r2SCAN on r2SCAN+rVV10 geometries predicts that S-site-doped 2H-WS$_2$ (P63/mmc) with an atomic ratio Cl/(S + Cl) of 2.08% (7.7×10²⁰ cm⁻³) (3D bulk layered phase, charge-neutral ordered dopants, undoped r2SCAN+rVV10 cell, 3m dopant site) (remark: the same calculation in HSE06 missed its lab check; another form is close in energy, and other methods may prefer it) has a SOC-induced change in the optical effective mass (undoped host, rigid-band approximation, same electron concentration) of 5 %. r2SCAN meta-GGA predicts that Zn2SnO4 (P4122) with Ta on 25% of the Sn sites (3.1×10²¹ cm⁻³) (periodic array of neutral dopants, at the undoped r2SCAN lattice) (remark: the same calculation in HSE06 missed its lab check) has a SOC-induced change in the optical effective mass (undoped host, rigid-band approximation, same electron concentration) of 0.0 %. r2SCAN on r2SCAN+rVV10 geometries predicts that Se-site-doped 2H-WSe$_2$ (P63/mmc) with an atomic ratio P/(Se + P) of 1% (3.2×10²⁰ cm⁻³) (charge-neutral periodic doped supercell of the layered bulk, at the pristine r2SCAN+rVV10 lattice parameters) (remark: the same calculation in HSE06 missed its lab check) has a spin-orbit-induced change in the Drude effective mass of the dopant-free host with the same number of holes in rigid bands of -13 %. r2SCAN meta-GGA gives CdTe (F-43m) with Na replacing 6.25% of the Cd atoms (9.0×10²⁰ cm⁻³) (periodically arranged neutral dopants, cell fixed to the undoped r2SCAN+rVV10 one) (remark: the same calculation in HSE06 missed its lab check) a spin-orbit-induced change in the Drude effective mass of the dopant-free host with the same number of holes in rigid bands of 15 %. r2SCAN meta-GGA gives ZnTe (F-43m) with N on 1.56% of the Te sites (2.8×10²⁰ cm⁻³) (periodic array of neutral dopants, at the undoped r2SCAN+rVV10 lattice) (remark: the same calculation in HSE06 missed its lab check) a spin-orbit-induced change in the Drude effective mass of the dopant-free host with the same number of holes in rigid bands of 6 %. r2SCAN meta-GGA predicts that Zn-doped Ge (Fd-3m, 3.4×10²⁰ cm⁻³, 0.781 at.% substitutional Zn) (periodic array of neutral dopants, at the undoped r2SCAN lattice, conduction band edge taken at L) (remark: the same calculation in HSE06 missed its lab check) has a spin-orbit-induced change in the Drude effective mass of the dopant-free host with the same number of holes in rigid bands of 14 %. r2SCAN meta-GGA gives O_N-doped cubic BN (F-43m) at 3.12% N-site occupancy (2.7×10^21 cm^-3) (periodically repeated neutral dopants, lattice constants fixed at the undoped r2SCAN values) (remark: the same calculation in HSE06 missed its lab check) a SOC-induced change in the optical effective mass (undoped host, rigid-band approximation, same electron concentration) of 0.0 %. r2SCAN meta-GGA predicts that Mg_B-doped cubic BN (F-43m) at 6.25% B-site occupancy (5.3×10^21 cm^-3) (periodically repeated neutral dopants, lattice constants fixed at the undoped r2SCAN values) (remark: the same calculation in HSE06 missed its lab check) has a spin-orbit-induced change in the Drude effective mass of the dopant-free host with the same number of holes in rigid bands of 0.0 %. r2SCAN meta-GGA gives ZnO (hexagonal, P63mc) with 6.25% Mo occupancy on the Zn site (2.6×10²¹ cm⁻³) (periodic array of neutral dopants, at the undoped r2SCAN lattice, site symmetry m) (remark: the same calculation in HSE06 missed its lab check; another form is close in energy, and other methods may prefer it) a SOC-induced change in the optical effective mass (undoped host, rigid-band approximation, same electron concentration) of 0.0 %. r2SCAN meta-GGA predicts that InSb (F-43m) with Si on 1.56% of the Sb sites (2.3×10²⁰ cm⁻³) (periodic array of neutral dopants, at the undoped r2SCAN+rVV10 lattice) (remark: the same calculation in HSE06 missed its lab check) has a spin-orbit-induced change in the Drude effective mass of the dopant-free host with the same number of holes in rigid bands of 20 %. r2SCAN meta-GGA gives AlAs (F-43m) with Sn on 6.25% of the Al sites (1.4×10²¹ cm⁻³) (periodic array of neutral dopants, at the undoped r2SCAN lattice) (remark: the same calculation in HSE06 missed its lab check) a SOC-induced change in the optical effective mass (undoped host, rigid-band approximation, same electron concentration) of 0.0 %.